DFT results

crystal; space group; system; theory; remark; result
MoCu4; I4/mmm; (110) surface, 5.4 Å film; hybrid DFT (HSE06); -; computed band-gap energy 0.00 eV
Ir; -; neutral iridium interstitial (Ir(i)), 27-atom cell, from the pure elements; BLYP; doubtful: it includes the strain energy of another functional's geometry; formation enthalpy 13.63 eV
tetragonal CuSnTi2; P4/mmm; gold substituting for copper (AuCu), 1 in 8; hybrid DFT (HSE06); -; near-Fermi-level density of states (DOS, window half-width ≈ 0.4 eV) 0.708 states/eV per atom
WCo2Ga; P4/mmm; neutral Ga-on-W antisite, 32-atom cell, from the pure elements; DFT (r2SCAN); -; formation enthalpy 0.22 eV
PdSe6WZr; -; neutral tungsten-on-selenium antisite defect (WSe) (site 3 of 6) in a sheet, 27-atom cell; HSE03+SOC; -; near-Fermi-level density of states (DOS, window half-width ≈ 0.4 eV) 0.205 states/eV per atom
monoclinic HfSi6TiV8; C2; neutral silicon vacancy (Vac(Si)) (10-fold site), 32-atom cell, from the pure elements; r²SCAN+D3(BJ)-ATM; doubtful: it includes the strain energy of another functional's geometry; formation enthalpy 3.50 eV
ZrS2; Fd-3m; (001) surface, 5.1 Å film; DFT (PBEsol); -; E_surf 0.56 J/m2
orthorhombic Au3Mg2SnSr3; Amm2; (010) surface plane, 20.2 Å film; WC; -; WF 1.80 eV
trigonal Cu3FrS2; P-3m1; neutral francium vacancy (VFr), 36-atom cell; hybrid DFT (HSE06); doubtful: the run may have ended in a false, metastable or unconverged electronic or spin state; computed energy gap between occupied and unoccupied states 0.000 eV
orthorhombic AlCl4Cs; Pnma; (100) surface plane, 5.8 Å film; hybrid DFT (HSE06); -; computed band-gap energy 6.86 eV
orthorhombic MgO6Pt3; Cmmm; calcium substituting for magnesium (CaMg), 1 in 6; DFT (r2SCAN); -; "unit-cell edge length a 7.121 Å; cell length b 9.951 Å; lattice parameter c 3.195 Å; average of the 8 shortest interatomic distances from the doping site 2.382 Å; volume change per atom 1.036 %"
cubic Al2Ni6Y3; Im-3m; zirconium substituting for yttrium (ZrY), 1 in 12; DFT (PBEsol); -; near-Fermi-level density of states (DOS, window half-width ≈ 0.4 eV) 0.685 states/eV per atom